First-principles data

| Formula | Space group | Case | Functional | Remark | Result |
|---|---|---|---|---|---|
| Hf2Ti2BiSb(1 0 0) surface | I4mm | film 4.0 angstroms in thickness | HSE06 | doubtful: it includes the strain energy of another functional's geometry | surface energy 1.63 J/m2 |
| In7P6As | Cm | - | PBEsol | - | bulk modulus 65 GPa |
| LuGe2TaO8 | I-4 | neutral Vac_{O} (site 2 of 2), supercell size: 24 atoms, reference: pure elements | HSE06 | - | formation energy 3.80 eV |
| Ti4ZnAl11 | P4mm | vanadium-for-titanium substitution (site 1 of 4), 25% V doping | HISS | - | density of states within about 0.4 eV of the Fermi level 0.240 states/eV per atom |